manganese incorporated on the aluminum sublattice at the Σ5 (210) symmetric tilt grain boundary about [001] in CsCl-type RuAl, 0.84 solutes per nm² of boundary by RPBE (remark: not checked against measurements) => segregation energy from the same sort of site in bulk RuAl (negative if bound) (most stable site) -0.01 eV